Sn2HgBi2 (100) (space group P-1), film thickness 8.8 Å / r2SCAN-L / workfunction 4.2 eV